{"formula": "amorphous InGaZnO4 (cooled at 270 K/ps)", "case": "Ga atom (bonded to 4 O; to 5 O without the defect; 3.42 Å from the defect) at an O vacancy holding two H (charge +2; as one H on metal and a hydroxyl; the missing O was bonded to 1 In, 1 Ga and 2 Zn; nearest metals Ga at 1.8 Å, In at 2.1 Å, Zn at 2.4 Å, Zn at 2.5 Å and In at 3.5 Å)", "xc": "DFT-r2SCAN", "remark": "not checked against measurements; a learned potential made the glass; without the cell's charged background, about 0.2 eV higher per unit of positive charge; with the core hole its sign may differ", "initial-state Ga 1s binding-energy shift (relative to its element's mean in the defect-free film) [eV]": 0.08, "initial-state Ga 1s binding-energy shift (relative to the same atom without the defect) [eV]": 0.03}